Computed values

Task: estimate the r2SCAN+U result for geikielite (MgTiO3) (space group R-3).
Answer: formation energy -3.25 eV/atom
Experimentally, MgTiO3 (R-3) has a formation enthalpy of -1573 kJ/mol (geikielite, rhombohedral, 298 K).